Q: What does r2SCAN, without spin-orbit coupling, averaged at 300 K, over all directions give for SnGeS2 (Pmc21)?
A: The mean hole effective mass mh* is 0.46 mₑ.

Task: estimate the r2SCAN+rVV10, averaged at 300 K result for TlTaWO6 (Ima2, no. 46).
Answer: mean hole effective mass mh* 5.44 mₑ

Task: estimate the r2SCAN, averaged at 300 K, over all directions result for NaTbP2S6 (P-1, no. 2).
Answer: mean hole effective mass mh* 2.10 mₑ

Task: estimate the r2SCAN+rVV10, without spin-orbit coupling, averaged at 300 K, over all directions result for luzonite-type Ga3AlAs4.
Answer: mean hole effective mass mh* 0.40 mₑ

Task: estimate the r2SCAN, without spin-orbit coupling, averaged at 300 K, over all directions result for Cs2BaNb2O7 (Fmm2, no. 42).
Answer: mean hole effective mass mh* 3.43 mₑ

Q: What does r2SCAN, without spin-orbit coupling, averaged at 300 K, over all directions give for CdAlAsSe (Pca2_1, no. 29)?
A: The mean hole effective mass mh* is 0.72 mₑ.

Q: What does r2SCAN+rVV10, averaged at 300 K give for β-Ga2O3?
A: The mean hole effective mass mh* is 3.37 mₑ.

Q: What does r2SCAN, without spin-orbit coupling, averaged at 300 K, over all directions give for Cd4BeTe5 (I-4)?
A: The mean hole effective mass mh* is 0.62 mₑ.